DFT results

HfSiV2 (110) (space group Fm-3m), t_film = 4.3 Å; DFT-PBEsol (remark: doubtful); mean nearest-neighbour distance: 2.519 Å; film thickness measured between the outermost atomic centers: 2.701 Å; minimum atomic pair distance r_min: 2.513 Å
Mo2Se3Te, sheet; DFT-PBEsol (remark: doubtful); electron affinity: 3.60 eV